HP1-silicon disulfide by HSE06+D3 => a-axis lattice constant 6.383 angstrom, b lattice parameter 7.893 angstrom, c-axis length 5.856 angstrom, density ρ 2.137 g/cm3, average nearest-neighbour interatomic distance 2.123 angstrom, conventional-cell β 103.8 deg [expt.: SiS2 (orthorhombic, Ibam): density 2.04 g/cm³]
MgHgZnSe3 (P3m1), -3% biaxial strain in the (11-20) plane by HSE => a-axis lattice constant 4.145 angstrom, c-axis length 9.979 angstrom, density ρ 5.734 g/cm3, average nearest-neighbour interatomic distance 2.503 angstrom, shortest center-to-vertex distance in the Se coordination polyhedron 2.433 angstrom, largest Se–ligand distance in the first coordination shell 2.627 angstrom